Simulation summary

We ran harmonic transition-state theory on RPBE//rev-vdW-DF2 on the reaction Mo(acac)3* → Mo(CH3C(O)CC(CH3)O)(acac)2* + H* on Mo(110) precovered with 4.6 CH3 per nm² (1.75 nm² cell, acac: acetylacetonate) (remark: any barrier to entering the layer is left out; may be too fast, as any rise to the separated fragments isn't counted) and found that its log10 of the reaction probability per collision from the gas (300 °C, if the layer doesn't block it) is -33.9.